First-principles data

When trigonal SrMnPtO$_{6}$ (P312) is calculated with DFT (r2SCAN), the Neel temperature is 239 K and the magnon bandwidth is 190 meV. We ran DFT (r2SCAN) on orthorhombic Mg$_{2}$NiO$_{3}$ (Immm) and found that its Neel temperature is 59 K, its mean field temperature is 252 K, its magnon bandwidth is 78 meV and its fastest magnon speed is 40 km/s. We ran DFT (r2SCAN) on tetragonal Ca$_{2}$FeIr$_{3}$Si$_{4}$ (P$\bar{4}$m2) and found that its Neel temperature is 177 K, its mean field temperature is 259 K, its Curie Weiss temperature is -206 K, its magnon bandwidth is 161 meV and its fastest magnon speed is 54 km/s. When Co2ZnAl (Fm-3m) is calculated with DFT (r2SCAN) (remark: The state that began with all its spins parallel has lost its moments, and lies 17 meV per spin above this order in r2SCAN, which is far less than parallel spins do in the model. So its spins don't follow the model, and none of these values can be relied on), the Neel temperature is 99 K, the mean field temperature is 179 K and the Curie Weiss temperature is -554 K.